{"formula": "Co3 Cr1 P4", "sg": "Pm", "xc": "hybrid DFT (HSE06)", "calculated energy gap [eV]": 0.00}
{"formula": "dolomite-type CaSn(BO₃)₂", "xc": "hybrid DFT (HSE06)", "calculated Eg (direct) [eV]": 6.24, "calculated fundamental gap including spin–orbit effects [eV]": 5.88, "calculated minimum direct band gap with spin-orbit coupling [eV]": 6.24}
{"formula": "Pd1 Se1 Te2 Y4", "sg": "P2/m", "xc": "r2SCAN+rVV10", "L* value": 57, "CIELAB a* (+ red, − green)": 4, "colour coordinate b*": -7, "metric chroma C*ab": 8}
{"formula": "Al3 Ga4 Zn4", "sg": "P1̄", "xc": "DFT (r2SCAN)", "closest Zn–Ga contact distance [Å]": 2.58, "closest Zn–Al contact distance [Å]": 2.67}
{"formula": "Mo1 Ti2 Zn1", "sg": "P4/mmm", "xc": "DFT (r2SCAN)", "L* value": 81, "CIELAB a* (+ red, − green)": -1, "colour coordinate b*": 0.00, "metric chroma C*ab": 1}
{"formula": "FeC₆H₂O₄N₂·2H₂O", "sg": "P1̄", "xc": "r2SCAN+rVV10", "formation enthalpy [eV/atom]": -0.70}
{"formula": "Cd2 F7 Rb2 Tl1", "sg": "I4/mmm", "xc": "hybrid DFT (HSE06)", "calculated energy gap [eV]": 5.72}
{"formula": "Br6 Ca1 Rb1 U1", "sg": "P3̄1c", "xc": "r2SCAN+U", "size of the spin moment per uranium atom with spin-orbit interaction included [Bohr magnetons]": 2.68, "net spin magnetisation including spin-orbit coupling [μB per formula unit]": 2.90}
{"formula": "Rb3NaIr2O8", "sg": "C2/m", "xc": "DFT (r2SCAN)", "conduction-band density-of-states effective mass [m_e]": 13, "effective density of states in the conduction band at 300 K [per cm³]": 1.1e+21, "E(next same-spin CB) − E(lowest CB) [eV]": 0.30, "mh* [m_e]": 11, "m*_DOS,h [m_e]": 14, "effective density of states in the valence band at 300 K [per cm³]": 1.3e+21}
{"formula": "C8H14K2O12", "sg": "P21/c", "xc": "r2SCAN+rVV10 shifted to the HSE06 gap", "n(589 nm) at 4° from c": 1.51, "refractive index along the b axis at 589 nm": 1.55, "refractive index at 589 nm nearly normal to the bc plane": 1.65}
{"formula": "Au4 Sc3 Sn4", "sg": "Immm", "xc": "DFT (r2SCAN)", "density of states at the Fermi level [per eV per atom]": 0.29}
{"formula": "Li₂Cr₂O₇·2H₂O", "sg": "C2/c", "xc": "DFT (r2SCAN)", "elastic shear modulus [GPa]": 15.7, "Young's modulus of elasticity [GPa]": 40.2, "lateral contraction ratio ν": 0.28, "crystallographic density Dx [g/cm^3]": 2.44, "bulk modulus B [GPa]": 29.9, "universal elastic anisotropy index": 0.87, "experiment": "density 2.32 g/cm³ (single crystal, X-ray density, X-ray diffraction)"}
{"formula": "Mo2 Ni1 O8 Tl1", "sg": "P3̄m1", "xc": "r2SCAN+U shifted to the HSE06 gap", "n(0)": 2.30, "high-frequency dielectric constant": 5.28, "n(589 nm)": 2.48, "optical birefringence (λ → ∞)": 0.138, "refractive-index anisotropy at 589 nm": 0.305, "photon energy at which the direct absorption coefficient reaches 1 μm⁻¹ [eV]": 1.16}
{"formula": "Eu1 K4 P2 S8", "sg": "Ibam", "xc": "r2SCAN+rVV10", "calculated energy gap [eV]": 0.83}
{"formula": "As1 Fr1 Rb2", "sg": "Cmcm", "xc": "r2SCAN+rVV10", "density of states at the Fermi level [per eV per atom]": 0.12}
{"formula": "Cl3 Tl1 V1", "sg": "P6₃/mmc", "xc": "r2SCAN+U+rVV10", "normalized first moment of the occupied Cl 3p projected density of states about the VBM [eV]": -3.68}